Crystal, Space group, Theory, Result
Ba2P7I, P21/m, HSE, computed E_g 1.56 eV
Cd4SF6, Fd-3m, r²SCAN, total magnetic moment per atom 0.00 Bohr magnetons per atom